First-principles data

a FePTi(10-10) slab (P-62m) (10.2 Å thick layer) was studied in r2SCAN (remark: doubtful), where its E_vac − E_F equals 3.64 eV.
Titanium substituting for zirconium (Ti_{Zr}) (14-fold site) in MoRh₂Zr₃ (P4/mmm) (1 in every 12 substituted) was studied in HSE06, where its average DOS within approximately ±0.4 eV of the Fermi level equals 0.478 states/eV per atom.
Within PBEsol, a neutral In interstitial in InGaP2 (Cm) (32-atom cell, from the pure elements) is found to have a defect formation enthalpy ΔH_f of 3.53 eV.
Within PBEsol+D3, a neutral tellurium-site vacancy (V_{Te}) (next to 2 Ga and 1 In) in GaInTe₃ (P1) (30-atom supercell, elemental reference states) (remark: doubtful: it includes the strain energy of another functional's geometry) is found to have a defect formation enthalpy ΔH_f of 2.13 eV.
Within PBEsol, Ca₂O₈Ti₃ (C2/m) is found to have an average volume per atom of 12.1 Å3/atom.
Niobium substituting for scandium (Nb_{Sc}) in wolframite-type O₄ScTa (P2/c) (1 in every 4 substituted) was studied in vdW-DF-C09, where its theoretical max. energy gap near E_F equals 3.085 eV and its theoretical HOMO-LUMO gap equals 0.000 eV.
A neutral arsenic antisite on the gallium site (As_{Ga}) (site 2 of 2) in AsGa₂N (Pmc2₁) (32-atom supercell, elemental reference states) was studied in HSE06 (remark: doubtful: it includes the strain energy of another functional's geometry), where its defect formation enthalpy ΔH_f equals 1.97 eV.
a C₂Ta₂Ti(110) slab (C2/c) (17.7 Å thick layer) was studied in PBEsol, where its theoretical VBM–CBM gap equals 0.00 eV.
Ba5BiSbO2 (Cm) was studied in HSE06, where its average volume per atom equals 34.6 Å3/atom.
The (001) surface of Ba3SnCl2 (Immm) (13.7 Å film) was studied in LDA, where its surface energy σ equals 0.36 J/m^2.
Within HSE06, a neutral aluminum antisite on the arsenic site (Al_{As}) (site 4 of 5) in Al₂As₅BGa₂ (Cm) (30-atom supercell, elemental reference states) (remark: doubtful: it includes the strain energy of another functional's geometry) is found to have a defect formation enthalpy ΔH_f of 3.21 eV.
Co₃O₈Tl₂ (C2/m) was studied in HSE06 (remark: doubtful), where its theoretical VBM–CBM gap equals 0.46 eV.
cubic perovskite CsF₃Sr was studied in r2SCAN, where its theoretical max. energy gap near E_F equals 7.174 eV and its theoretical HOMO-LUMO gap equals 7.174 eV.
A (010) film of Ni2GaP (about 8 Å thick (on the ordered crystal's own axes)) was studied in HSE06, where its average DOS within approximately ±0.2 eV of the Fermi level equals 0.379 states/eV per atom.
a Fe₂RhTi(110) slab (F-43m) (4.2 Å thick layer) was studied in PBEsol+SOC (remark: doubtful), where its E_vac − E_F equals 4.49 eV.
Within SevenNet-0 (machine-learned potential), Bi₂O₇Ti₂ (C2/m) is found to have a softest optical mode frequency at q = 0 (negative if unstable) of 67.44 cm-1.
Within PBEsol, Cu₂MnRb₂Te₄ (C2/m) is found to have an average volume per atom of 28.8 Å3/atom.
KLiTe₂Zn (C2/m) was studied in optB86b-vdW, where its theoretical direct band gap equals 1.478 eV.
Nitrogen substituting for sulfur (N_{S}) (site 2 of 3) in a sheet of S₆Se₄Sn₅ (1 in every 12 substituted) was studied in HSE12, where its theoretical max. energy gap near E_F equals 1.918 eV, its theoretical HOMO-LUMO gap equals 1.918 eV, its net magnetic moment of the simulation cell (spin only) equals 1 μ_B and its largest atomic spin magnetic moment equals 0.621 μ_B.
A neutral indium-site vacancy (V_{In}) in InTi₃ (Pm-3n) (32-site supercell) was studied in PBEsol+DMFT, where its maximum long-time d-shell magnetic moment in the paramagnetic phase equals 0.329 μ_B and its max. d-shell μ_inst equals 1.703 μ_B.
Within r2SCAN, AgBi₂Cu₃O₆ (P2₁/c) (remark: doubtful: the cell and its end members may not have kept one structure) is found to have an Ag₂BiO₃–Cu₂BiO₃ mixing energy (Pc endmembers as reference) of -5.997 meV per atom.
Within PET-OMat-S (machine-learned potential), AsIn₄NSb₂ (Pm) is found to have an average volume per atom of 28.7 Å3/atom.
Within LDA, BCV₃ (Cmcm) (remark: doubtful: it includes the strain energy of another functional's geometry) is found to have a V₃C₂–V₃B₂ mixing energy (Cmcm endmembers as reference) of -147.3 meV per atom.
Within HISS, bismuth substituting for tellurium (Bi_{Te}) in MoNbSe₃Te (P-3m1) (1 in every 6 substituted) is found to have an average DOS within approximately ±0.4 eV of the Fermi level of 0.287 states/eV per atom.